monoclinic ScB3N4 (No. 12) by r2SCAN+D3(BJ) -> volume per atom 10.0 Å³/atom